monoclinic ordered GaTe0.625Se0.375 (Pm), Pm-type order, 53% pairs of dissimilar atoms; HSE06+D3; calculated band gap: 1.24 eV
C3H3BrN2O3 (P21/m), -0.5% biaxial strain in the (100) plane; rVV10; calculated smallest direct gap: 2.866 eV